Simulation summary

Formula	System	Theory	Remark	Effective coordination number of Nb	Mean bond length of Nb [Å]	Effective coordination number of Hf	Mean bond length of Hf [Å]	Effective coordination number of Zr	Mean bond length of Zr [Å]
Hf0.5Zr0.5O2 with the monoclinic P21/c structure and dual cation substitution by Ba (6.25%) and Nb (12.5%)	stress-free, Hf13Zr13Nb4Ba2O64 SQS supercell, one configuration	r²SCAN+rVV10	the monoclinic phase is strongly distorted	5.8	2.006	6.3	2.114	6.3	2.131